Q: What does r2SCAN meta-GGA give for a neutral vacant Cs site in CsICl₆ in R3̄m, No. 166 (32-atom supercell)?
A: The average outward displacement of the defect's nearest neighbors is -0.034 angstrom and the maximum atomic displacement in the host lattice is 0.130 angstrom.

Task: estimate the r2SCAN meta-GGA result for a neutral Zn-on-Au antisite (12-fold site) in LaAu9Zn3 in P-1 (26-atom cell).
Answer: average outward displacement of the defect's nearest neighbors -0.050 angstrom and maximum atomic displacement in the host lattice 0.304 angstrom

Task: estimate the r2SCAN meta-GGA result for a neutral Nb vacancy (next to 7 Al, 5 Co and 4 Nb) in NbCoAl in Amm2 (36-atom cell).
Answer: average outward displacement of the defect's nearest neighbors -0.014 angstrom and maximum atomic displacement in the host lattice 0.221 angstrom

Q: What does r2SCAN+rVV10 give for neutral Ge on the S site in Ni₅GeS₂ in I4/mmm, No. 139 (32-atom supercell)?
A: The average outward displacement of the defect's nearest neighbors is 0.010 angstrom and the maximum atomic displacement in the host lattice is 0.027 angstrom.